DFT results

Within DFT (PBEsol), Mg2Ca2Sr2As3P (Cm, no. 8) is found to have a V/N of 25.4 A^3/atom.
LaBr2Cl (Cmcm, no. 63) was studied in HSE06 hybrid DFT, where its elastic Debye temperature θD equals 121.4 K.
MgS (P42/mnm, no. 136) (-1% biaxial strain in the (110) plane) was studied in r2SCAN meta-GGA, where its lowest Γ-point phonon frequency excluding acoustic modes (imaginary reported as negative) equals 56.05 cm^-1, its direction-averaged lattice contribution to the thermal conductivity at 300 K equals 18.72 W/m-K, its lattice thermal conductivity perpendicular to the c axis at 300 K equals 16.69 W/m-K, its c-axis component of the lattice thermal conductivity tensor at 300 K equals 22.79 W/m-K and its mean κ_lat of the monoisotopic crystal at T = 300 K equals 19.34 W/m-K.
Within PET-OMat-S (machine-learned potential), Hg3ZnTe4 (Amm2) is found to have a V/N of 35.0 A^3/atom.
Within DFT (PBEsol), ZnAg2GeS3Te (Cm, no. 8) (on the lattice of Ag2ZnSnS3Te) (remark: without LO-TO splitting) is found to have a maximum zone-center phonon frequency (no LO-TO splitting) of 323 cm^-1.
Within HSE06 hybrid DFT, CoTi2 (I4/mcm, no. 140) (remark: without LO-TO splitting) is found to have a maximum zone-center phonon frequency (no LO-TO splitting) of 295 cm^-1.
GaAgSiSe4 (I-4, no. 82) was studied in RS-DDH, where its theoretical direct band gap equals 2.834 eV.
Ga2InSe2 (R3m, no. 160) was studied in SG4, where its N(E) within ~0.2 eV of EF equals 0.298 states/eV per atom.
ZnTiSb (P4/nmm, no. 129) was studied in HSE06 hybrid DFT, where its N(E) within ~0.2 eV of EF equals 0.648 states/eV per atom.
Within B3LYP, Ga2AgNaO4 (R-3m, no. 166) (1 + 1 superlattice) is found to have a median optical excitation energy of 8.308 eV.
Zn4S3Te (Amm2, no. 38) was studied in Stillinger-Weber (force field) (remark: without LO-TO splitting), where its maximum zone-center phonon frequency (no LO-TO splitting) equals 441 cm^-1.
BiRbKCsF6 (R3, no. 146) was studied in DFT (PBEsol), where its GH equals 10.27 GPa, its Hill-averaged Young's modulus equals 27.11 GPa, its elastic stiffness c11 equals 46.28 GPa, its elastic stiffness c12 equals 25.20 GPa, its elastic stiffness c13 equals 17.85 GPa and its elastic stiffness c33 equals 26.18 GPa.